At the r2SCAN meta-GGA level, AlEu2SiO6 (#139) (remark: the magnetic order is undecided) shows a net moment of 1.30 μB/atom.
At the r2SCAN meta-GGA level, Sn2PbCa6 (#164) shows a net moment of 0.00 μB/atom.
According to r2SCAN meta-GGA, V2Co3NiSi2 (Pn-3m) has a net moment of 0.55 μB/atom.
According to r2SCAN+rVV10, Ge2O3Cl2 (#148) has a net moment of 0.00 μB/atom.